harmonic transition-state theory on r²SCAN+rVV10//rev-vdW-DF2 gives the reaction Mo(PhMe)2* → Mo(cyclo[C(CH2)CHCHCHCHCH])(PhMe)* + H* on Mo(110) precovered with 9.1 O per nm² (1.75 nm² cell) (remark: the same calculation in rev-vdW-DF2 missed its lab check on clean surfaces' barriers; the barrier may be too high, as the path starts above the reactants' lowest state; the layer rearranges into a higher form than its reference, and a lower one may exist; any barrier to entering the layer is left out) a log10 of the reactive uptake coefficient at 300 °C, excluding site blocking by the layer of 0.0.
harmonic transition-state theory on RPBE//rev-vdW-DF2 predicts that the dissociation of adsorbed CH3CH2OH into adsorbed CH3CH2O and H on C2H5-precovered Ru(0001) (4.9 C2H5 per nm²) (cell cross-section 1.02 nm^2) (remark: the layer has a lower arrangement that the search missed; the layer rearranges into a lower form than its reference; the search may have missed a lower arrangement of the layer; any barrier to entering the layer is left out) has a log10 of the reactive uptake coefficient at 300 °C, excluding site blocking by the layer of -12.4.